## hexagonal TlZnBe3F9 (P-6c2, no. 188)
DFT-r2SCAN results
beryllium electric field gradient (Vzz): 0.21 ×10²¹ V/m²
(Vxx − Vyy)/Vzz at the Be site: 0.62
modulus of the beryllium nuclear quadrupole coupling e²Qq/h: 0.267 MHz
highest nuclear quadrupole resonance frequency of beryllium: 0.142 MHz